Calculated properties

[rev-vdW-DF2//r2SCAN+rVV10] atomic N adsorbed on GaN(0001), with three Cl for every four top Ga atoms, coverage 0.95 per nm², reacted: NCl (with Cl from the surface, on Ga) (remark: not checked against measurements; the slab has an unscreened polarization field; other products may be lower): reactive chemisorption energy, gas-phase reference (negative = exothermic) = -2.16 eV